Computed values

RbKSb2S4 (C2) / DFT-HSE06 / theoretical band gap 2.33 eV
ZrMn2Ge4O12 (P4/nbm, No. 125) / DFT-HSE06 / sizes of the largest moments within atomic spheres (Mn) 4.23 μB